Calculated properties

When Gd$_{3}$GaO$_{6}$ in No. 36 is calculated with DFT-r2SCAN, the wavenumber of the lowest optical phonon at the Γ point is 71 cm⁻¹.

When Nb$_{2}$CS MAX phase in No. 194 is calculated with linear response in PBEsol, the electron-phonon coupling constant is 0.64.

When AgScSeS in No. 160 is calculated with DFT-r2SCAN, the cell volume per atom is 22.4 Å^3/atom.

We ran DFT-r2SCAN on a (010) slab of Sr$_{2}$Sc$_{2}$O$_{5}$ in No. 64 (remark: perhaps lowered by a distortion) and found that its E$_{surf}$ is 0.83 J m-2.

When La$_{3}$CS$_{2}$ in No. 70 is calculated with DFT-r2SCAN, the lowest principal value of ρ$_{e}$-ph at room temperature from r2SCAN with any correction for spin-orbit interaction is 46.94 uOhm cm.

When Rb2CoF4 in I4/mmm is calculated with DFT-r2SCAN, the heat of formation is -2.71 eV atom⁻¹.

When a (10-14) slab of ScNbNi$_{2}$Ge$_{2}$ in No. 160 (spin polarization neglected) is calculated with DFT-r2SCAN (remark: may be polar), the E$_{surf}$ is 2.08 J m-2.

When a (101) slab of barium trisulfide in No. 113 is calculated with r2SCAN+rVV10, the ionization energy is 4.59 eV.